DFT results

At the HSE level, interstitial Co in monoclinic HfO2 in P21/c (in its lowest form at each charge) (remark: the supercell may bias an open shell's anisotropy; not checked against measurements) shows a slope of the formation energy with tensile biaxial strain in the (001) plane (charge +2, Fermi level at the valence band top) of -97 meV/% and a slope of the formation energy with tensile strain under uniaxial stress along [100] (charge +2, Fermi level at the valence band top) of -21 meV/%.